First-principles data

AlN, complex formed by a Si atom occupying an Al lattice site and a vacant Al site, charge +1, spin 3/2, about C1 symmetry, nucleus: Al with 4 N at 1.87 to 1.89 Å, 1.87 Å from the atom with the most spin by HSE06 (remark: the ground state is unsure; the isotropic part lacks core polarization) -> principal ²⁷Al hyperfine value (smallest in size) -8.89 MHz, principal ²⁷Al hyperfine value (middle in size) -10.0 MHz, principal ²⁷Al hyperfine value (largest in size) -10.1 MHz
α-Al<sub>2</sub>O<sub>3</sub>, complex formed by a Mg atom occupying an Al lattice site and a N atom occupying an O lattice site, charge 0, spin 1, about C1 symmetry, nucleus: Al with 5 O at 1.80 to 1.94 Å and 1 N at 2.25 Å, 2.25 Å from the atom with the most spin by HSE06 (remark: the isotropic part lacks core polarization) -> principal ²⁷Al hyperfine value (smallest in size) -6.19 MHz, principal ²⁷Al hyperfine value (middle in size) -12.8 MHz, principal ²⁷Al hyperfine value (largest in size) -12.9 MHz